Computed values

cadmium carbodiimide (CdCN<sub>2</sub>) [R-3m], germanium replacing carbon, site fraction 1/16; HSE12; calculated max. energy gap near E<sub>F</sub>: 3.307 eV; calculated occupied-unoccupied gap: 3.307 eV
Y4AuAg3 [P4/mmm], neutral Y interstitial, 32-atom cell; r2SCAN meta-GGA; largest displacement magnitude among host-lattice atoms: 1.348 Å
SrCu [Pnma], Hf substituting for Sr (7-fold site), 1 in 16; r2SCAN meta-GGA (remark: doubtful: the result may have an error that comes from the set-up or the analysis); ⟨d<sub>NN</sub>⟩ (dopant site, 7-fold coordination): 2.935 Å
Cs<sub>2</sub>PbTe<sub>2</sub> [C2/c], iodine replacing tellurium, site fraction 1/12; r2SCAN meta-GGA; total magnetic moment per cell: 1 μB; maximum local spin moment: 0.284 μB